{"formula": "CoNiSi2", "sg": "P21", "case": "(001) surface, 4.5 Å film", "xc": "optB86b-vdW", "density of states within about 0.2 eV of the Fermi level [states/eV per atom]": 0.560}
{"formula": "B2 ScAg(110)", "case": "t_film = 7.2 Å", "xc": "revPBE", "density of states within about 0.2 eV of the Fermi level [states/eV per atom]": 1.194}
{"formula": "RuCoNi2Si8", "sg": "Cmmm", "case": "Ag atom occupying a Ni lattice site, 1 out of 4", "xc": "DFT (r2SCAN)", "remark": "doubtful: it includes the strain energy of another functional's geometry", "substitution energy [eV]": 3.11}
{"formula": "AuCrS2(11-20)", "sg": "R-3m", "case": "t_film = 7.1 Å", "xc": "DFT (LDA)", "magnetic moment [μB/atom]": 0.75}
{"formula": "Ba4Sr", "sg": "I4/m", "case": "(100) surface, 10.8 Å film", "xc": "DFT (PBEsol)", "mean distance to the nearest neighbour [Å]": 4.140, "distance between the film's outermost nuclei [Å]": 9.658, "shortest distance between two atoms [Å]": 4.065}
{"formula": "TiTaRu2", "sg": "P4/mmm", "xc": "DFT (PBEsol)", "lattice constant a [Å]": 3.068, "lattice constant c [Å]": 6.281}
{"formula": "ordered Ta0.5Nb0.5", "sg": "Pm-3m", "xc": "DFT (PBE)", "volume [Å³/atom]": 18.2}
{"formula": "Sr2MnO4(001)", "sg": "I4/mmm", "case": "t_film = 12.5 Å", "xc": "AM05", "remark": "not the ground state", "calculated band gap [eV]": 0.00}
{"formula": "Y5Ru2(001)", "sg": "C2/c", "case": "t_film = 10.7 Å", "xc": "DFT (PBEsol)", "surface energy [J/m2]": 1.40}
{"formula": "Ta (elemental tantalum)", "sg": "Im-3m", "case": "substitutional Sc, 1 out of 32", "xc": "PET-OMAD-S (machine-learned potential)", "substitution energy [eV]": 0.70}
{"formula": "Ga8TeSe3S4", "case": "sheet", "xc": "vdW-DF", "remark": "doubtful", "ionization potential [eV]": 5.91}
{"formula": "TaMoN2(10-10)", "sg": "P-3m1", "case": "t_film = 9.9 Å", "xc": "DFT (PBEsol)", "surface energy [J/m2]": 2.29}
{"formula": "alpha-cristobalite SiO2", "sg": "P41212", "case": "(001) surface, 7.1 Å film", "expt.": "SiO2 (amorphous): electron affinity = 0.9 eV (298 K)", "xc": "TPSS", "electron affinity [eV]": 4.12}
{"formula": "VWN2(100)", "sg": "Imm2", "case": "t_film = 5.6 Å", "xc": "BLYP", "remark": "doubtful: it includes the strain energy of another functional's geometry", "surface energy [J/m2]": 2.04}
{"formula": "Ga2AlAs3(100)", "sg": "Imm2", "case": "t_film = 10.0 Å", "xc": "HSE06@PBE", "ionization potential [eV]": 5.45}
{"formula": "K8Sn3SiO12", "sg": "Pm", "xc": "SevenNet-0+D3(BJ) (machine-learned potential)", "formation energy [eV/atom]": -1.90}
{"formula": "AsPTe3", "case": "neutral antisite Te on the P sublattice in a sheet, 30-atom supercell, elemental reference states", "xc": "revPBE+D3(BJ)", "remark": "doubtful: it includes the strain energy of another functional's geometry", "formation energy [eV]": 0.45}
{"formula": "3R-CuRhO2(11-20)", "case": "t_film = 6.1 Å", "xc": "DFT (PBEsol)", "surface energy [J/m2]": 1.36}
{"formula": "rock-salt TiC", "sg": "Fm-3m", "case": "(110) surface, 15.3 Å film", "expt.": "TiC (Fm-3m): mean surface energy = 1.19 J/m² (face)", "xc": "DFT (LDA)", "remark": "doubtful: it includes the strain energy of another functional's geometry", "surface energy [J/m2]": 4.11}
{"formula": "In2GaAlSeS5", "sg": "P1", "xc": "DFT (PBE)", "formation energy [eV/atom]": -0.63}
{"formula": "NiCuAl3", "sg": "P3m1", "xc": "DFT (r2SCAN)", "density of states within about 0.4 eV of the Fermi level [states/eV per atom]": 0.187}
{"formula": "ordered Ga0.6Al0.4P(11-20)", "sg": "R3m", "case": "t_film = 3.9 Å", "xc": "DFT (PBE)", "surface energy [J/m2]": 0.63}
{"formula": "Sn2Si3GeN8", "sg": "Pm", "xc": "HSE06@PBE", "calculated widest gap near the Fermi level [eV]": 3.398, "calculated gap between filled and empty levels [eV]": 3.398}
{"formula": "GeSi7", "sg": "R3", "case": "Al substituting for Ge, 1 in 4", "xc": "DFT (PBEsol)", "substitution energy [eV]": 0.30}
{"formula": "HfSiTe (hafnium silicon telluride)", "sg": "P4/nmm", "case": "(100) facet, t_film = 7.3 Å", "xc": "DFT (PBE)", "mean distance to the nearest neighbour [Å]": 2.658, "distance between the film's outermost nuclei [Å]": 5.731, "shortest distance between two atoms [Å]": 2.481}
{"formula": "ZnSiP2", "sg": "R3m", "case": "(11-20) surface, 7.6 Å film", "xc": "DFT (PBE)", "remark": "doubtful: it includes the strain energy of another functional's geometry", "surface energy [J/m2]": 0.52}
{"formula": "WSSe", "sg": "Cm", "case": "free-standing 2D crystal, 2 layers thick", "xc": "MACE-MPA-0+D3(BJ) (machine-learned potential)", "cleavage energy [J/m2]": 0.52}
{"formula": "Ga2Al2GeO8(001)", "sg": "C2/m", "case": "t_film = 15.2 Å", "xc": "DFT (r2SCAN)", "electron affinity [eV]": 4.84}
{"formula": "VMoN2", "sg": "P-6m2", "case": "(11-20) surface, 5.6 Å film", "xc": "PET-OMAD-S (machine-learned potential)", "surface energy [J/m2]": 2.40}
{"formula": "Hf2SnSiO8", "sg": "Immm", "xc": "PBE0@PBE", "calculated band gap [eV]": 4.51}
{"formula": "Mo2WS6", "sg": "Cm", "xc": "HSE06@PBE", "calculated band gap [eV]": 1.32}
{"formula": "ScAl2N3", "sg": "Cc", "xc": "DFT (PBEsol)", "remark": "doubtful: it includes the strain energy of another functional's geometry", "formation energy [eV/atom]": -1.56}